Calculated properties

LAK on r2SCAN geometries gives tin-doped R3m InGaZnO4 with a dopant concentration of 1.4×10²¹ cm⁻³ (11.1% of the gallium sites) (Ga and Zn ordered into separate layers, periodic impurities in the neutral charge state, lattice vectors from r2SCAN before doping, SOC off) (remark: the same calculation in HSE06 missed its lab check) a Fermi energy EF above the valence-band maximum (VBM) of 3.119 eV, an energy upshift ΔE of the fundamental absorption edge of 1.152 eV, a m*e,opt of 0.471 m0 and an ωp (unscreened) of 2.00 eV.
HSE06 on r2SCAN geometries predicts that an O atom (bonded to 1 In, 1 Ga and 1 Zn; 3.72 Å from the defect) at an O vacancy (charge 0; the missing O was bonded to 1 In, 1 Ga and 1 Zn; nearest metals Zn at 1.6 Å, Ga at 1.9 Å, In at 1.9 Å, Ga at 2.6 Å and Ga at 3.0 Å) in InGaZnO4 in the amorphous phase (remark: such values missed their lab check; a learned potential made the glass) has a ¹⁷O quadrupole coupling C_Q (eQV_zz/h) of 4.45 MHz.
HSE06 ΔSCF on r2SCAN geometries gives an In atom (with a share of the trapped electrons; neighbours O at 2.16, 2.20, 2.27 and 2.33 Å; nearest metal In at 2.85 Å; 4.42 Å from the defect) at interstitial H (charge -1; as a hydroxyl; nearest metals In at 2.2 Å, In at 2.4 Å, In at 2.5 Å, In at 3.0 Å and In at 3.4 Å) in In2O3 in the amorphous phase (remark: not checked against measurements; a learned potential made the glass; it may ionize in a larger cell; metals trap two of the electrons, and in HSE06 such forms are almost never as stable as charge +1; without the cell's charged background, about 0.2 eV higher per unit of positive charge) an In 3d BE shift vs. mean In BE of the defect-free film of -0.48 eV.
r2SCAN+rVV10 gives Au_6 cluster on the clean GaN(10-10) surface (not reacted with the substrate) (remark: this method missed its lab check; a larger cell may hold a lower, longer shape) an energy of the heaped or upright form less the flat-lying form of -0.11 eV.
a mean-field microkinetic model on rev-vdW-DF2 (worse than guessing on published processes) gives thermal ALD of NiSi on Ni/Si-terminated NiSi(111) from Ni(CO)4, then SiH4, then H2 (doses: 10 Pa for 2 s then 100 Pa for 10 s then 100 Pa for 10 s, with 5 s purges) (remark: this model missed its lab check; growth from the precursor alone may be false; the model has no sink for the precursor's carbon, so any that stays limits growth; self-limited growth, off the film's composition, with solid SiC favoured) a net GPC (Ni, 200 °C) of 5.1 atoms/nm² and a net GPC (Si, 200 °C) of 10 atoms/nm².
HSE06 on r2SCAN geometries gives a Zn atom (bonded to 4 O; to 3 O without the defect; 3.86 Å from the defect) at an O vacancy holding two H (charge 0; as two H on metals; the missing O was bonded to 1 In, 1 Ga and 2 Zn; nearest metals In at 1.9 Å, Zn at 2.4 Å, Zn at 2.4 Å, Ga at 2.7 Å and Zn at 3.4 Å) in amorphous mixed oxide of indium, gallium and zinc in the atomic proportions 1:1:2 (remark: such values missed their lab check; a learned potential made the glass; includes a lasting rearrangement of the glass) a ⁶⁷Zn quadrupole coupling constant (C_Q) of 21.1 MHz.
transition-state theory with Eckart tunneling on CCSD(T)//ωB97X-D3(BJ) predicts that Pt(CH2CHCH2)2 + NH3 → PtH(CH2CHCH2)2(NH2) (gas phase, oxidative addition) (remark: the same calculation in ωB97M-V missed its lab check on rates; may be far slower at low pressure; its basis overbinds saddles with such heavy atoms, so the barrier is probably too low) has a log10 of the high-pressure-limit rate constant (cm³ molecule⁻¹ s⁻¹) at 100 °C of -36.7, a log10 of the high-pressure-limit rate constant (cm³ molecule⁻¹ s⁻¹) at 200 °C of -31.6, a log10 of the high-pressure-limit rate constant (cm³ molecule⁻¹ s⁻¹) at 300 °C of -28.3 and a log10 of the high-pressure-limit rate constant (cm³ molecule⁻¹ s⁻¹) at 400 °C of -25.9.
r2SCAN+rVV10 gives the reaction O-H* + Hf(NMe2)4 → O-Hf(NMe2)3* + HNMe2 (first ligand exchange) on hydroxylated hexagonal La2O3(0001) surface with 10.0 OH/nm² (periodic surface cell, 1.20 nm²) (remark: this method missed its lab check on barriers) a transition-state energy relative to the adsorbed state of 0.28 eV, an energy of the transition state above the separated reactants of -1.74 eV, a reverse activation energy from the adsorbed products of 0.34 eV and a max(Ej − Ei) over all states i and later states j of the reaction path, including the desorbed state of 0.60 eV.
CCSD(T)//ωB97X-D3(BJ) gives gaseous SiF(OH) (name: fluoro(hydroxo)silicon) (remark: not checked against measurements; more diffuse functions might bind the anion more; the ion is at best metastable) an AEA of -0.09 eV and a vertical electron detachment energy of the anion of 0.16 eV.
scalar-relativistic r2SCAN gives the beryllium–lanthanum neutral-atom pair in isolation (lowest electronic state found, relative to the separated-atom limit) (remark: not checked against measurements) an interatomic potential at 0.125 Å of 10279.9 eV, an interatomic potential at 0.15 Å of 7497.3 eV, an interatomic potential at 0.2 Å of 4363.7 eV, an interatomic potential at 0.25 Å of 2714.8 eV, an interatomic potential at 0.3 Å of 1789.1 eV and an interatomic potential at 0.35 Å of 1243.8 eV.
DD-RSH-CAM predicts that interstitial Ni in beta-Ga2O3 (remark: a lower state may be missing; less sure for a partly filled d or f shell; a charge may not be stable; the host's gap may be too wide; this method missed its lab check) has a (2+/3+) level relative to the valence band maximum of 1.04 eV and a (2+/3+) level's depth below the conduction band minimum of 4.71 eV.
rev-vdW-DF2 predicts that the elementary step CH3C(C)CH3* + O* → CH3C(C)CH2* + OH* on Ru(0001) (remark: this method missed its lab check) has an energy barrier measured from the isolated adsorbed reactants of 1.32 eV.
r2SCAN ΔSCF predicts that a random atom in non-crystalline Ga-Zn oxide of metal composition Ga:Zn = 1:5 (pristine structure) (remark: not checked against measurements; a learned potential made the glass) has a ΔBE(O 1s) relative to the O mean in the defect-free film (max of 16 sites) of 0.69 eV, a 1-sigma scatter of the oxygen 1s core-electron binding energy shift (ΔCEBE) across 16 sites of 0.30 eV, an O 1s core-level binding energy shift relative to the O average in the defect-free film, averaged over the 8 sites bonded to 1 Ga and 3 Zn of 0.13 eV, a mean shift in O 1s core-electron binding energy (ΔCEBE) across the 4 sites whose first coordination shell is 4 Zn, measured from the O average in the defect-free film of 0.07 eV, a Zn 2p ⟨ΔEb⟩ over 4 sites (zero at the mean Zn binding energy of the film without defects) of 0.29 eV and a lowest of 4 site-resolved zinc 2p binding-energy shifts, with the zinc mean in the defect-free film taken as zero of -0.09 eV.
HSE06-D3(BJ)//r2SCAN+rVV10 predicts that the reaction HfCl4 → HfCl3* + Cl* (dissociative adsorption) on uncovered β-Si3N4(0001) (periodic surface cell, 1.50 nm²) (remark: not checked against measurements; other bonds change too) has an energy of reaction, from isolated reactants to product of -6.24 eV.
RPBE//rev-vdW-DF2 predicts that CH2N adsorbed on Si-terminated tetragonal WSi2(112) (remark: the same calculation in rev-vdW-DF2 missed its lab check) has an E_form (ref. CH4(g), NH3(g), H2(g)) of 1.59 eV.
r2SCAN+rVV10 predicts that a Cl atom (in Cl5Si2; bonded to Si; Cl-Si 2.17 Å) of reacted Si2Cl6 (split into Cl5Si2 (on Hf and O) and Cl (on Hf)) on hydroxyl-covered monoclinic HfO2(-111) with OH densities of 2.3 nm⁻² (terminal) and 2.3 nm⁻² (bridging) (adsorbate coverage of 0.76 per nm²) (remark: other products may be lower) has a vertical distance above the highest heavy atom of the adsorbate-free surface of 3.1 Å.